Task: estimate the DFT-r2SCAN result for SrV<sub>2</sub>O<sub>6</sub> (space group Cc).
Answer: net magnetization 0.00 Bohr magnetons per atom